First-principles data

Formula & System & Functional & Remark & Result \\
\hline
SiGe (F-43m) with P on 0.926% of the Ge sites (2.2×10²⁰ cm⁻³) & ordered alloy, periodic array of neutral dopants, at the undoped r2SCAN lattice, no spin-orbit coupling & r2SCAN & the same calculation in HSE06 missed its lab check & optical mass for the same number of electrons added to the frozen bands of the undoped host 0.315 m_e; unscreened plasmon energy of the undoped host at matched electron density in the rigid-band approximation (RBA) 0.974 eV \\
SiGe (F-43m) with B replacing 3.12% of the Ge atoms (7.3×10²⁰ cm⁻³) & periodically doped ordered alloy, neutral impurities, r2SCAN cell parameters from before doping, excluding SOC & LAK on r2SCAN geometries & the same calculation in HSE06 missed its lab check & optical m* (undoped host, RBA, same hole density p) 0.334 m_e; rigid-band unscreened plasma energy of the pristine host at equal hole density 1.74 eV \\
SiGe (F-43m) with In replacing 0.926% of the Si atoms (2.2×10²⁰ cm⁻³) & periodically doped ordered alloy, neutral impurities, r2SCAN cell parameters from before doping, excluding SOC & TASK on r2SCAN geometries & the same calculation in HSE06 missed its lab check & optical m* (undoped host, RBA, same hole density p) 0.264 m_e; rigid-band unscreened plasma energy of the pristine host at equal hole density 1.07 eV \\
Re-doped 2H-MoS$_{2}$ (P63/mmc, 12.5% of Mo sites substituted, 2.3×10²¹ cm⁻³) & layered bulk, neutral dopants in a periodic supercell, undoped r2SCAN+rVV10 lattice parameters, without SOC & TASK on r2SCAN+rVV10 geometries & the same calculation in HSE06 missed its lab check & optical mass for the same number of electrons added to the frozen bands of the undoped host 0.873 m_e; unscreened plasmon energy of the undoped host at matched electron density in the rigid-band approximation (RBA) 1.91 eV \\
crystalline SiGe (F-43m) containing 6.25 P_Ge impurities per hundred Ge sites (1.5×10²¹ cm⁻³) & periodically doped ordered alloy, neutral impurities, r2SCAN cell parameters from before doping, excluding SOC & LAK on r2SCAN geometries & the same calculation in HSE06 missed its lab check; the sampled k-points may miss some valleys & optical effective mass for the same electron doping modelled by a uniform neutralising background instead of dopants 0.406 m_e; unscreened ħω_p (undoped host, same electron count, jellium background) 2.23 eV \\
SiGe (F-43m) with Sb replacing 1.56% of the Si atoms (3.7×10²⁰ cm⁻³) & periodically doped ordered alloy, neutral impurities, r2SCAN cell parameters from before doping, excluding SOC & HSE06 on r2SCAN geometries & this method missed its lab check & optical mass for the same number of electrons added to the frozen bands of the undoped host 0.326 m_e; unscreened plasmon energy of the undoped host at matched electron density in the rigid-band approximation (RBA) 1.25 eV \\
2H-WSe2 (P63/mmc) with Ta on 2% of the W sites (3.2×10²⁰ cm⁻³) & bulk layered crystal, periodic array of neutral dopants, at the undoped r2SCAN+rVV10 lattice, no spin-orbit coupling & r2SCAN on r2SCAN+rVV10 geometries & the same calculation in HSE06 missed its lab check; the sampled k-points may miss some valleys & hole optical mass in the jellium-doped pure host at equal carrier density 0.858 m_e; unscreened plasmon energy of the undoped host at matched hole density in a homogeneous neutralizing background 0.720 eV \\
2H-MoSe2 (P63/mmc) with V on 3.12% of the Mo sites (5.0×10²⁰ cm⁻³) & bulk layered crystal, periodic array of neutral dopants, at the undoped r2SCAN+rVV10 lattice, no spin-orbit coupling & r2SCAN on r2SCAN+rVV10 geometries & the same calculation in HSE06 missed its lab check & optical m* (undoped host, RBA, same hole density p) 0.997 m_e; rigid-band unscreened plasma energy of the pristine host at equal hole density 0.835 eV \\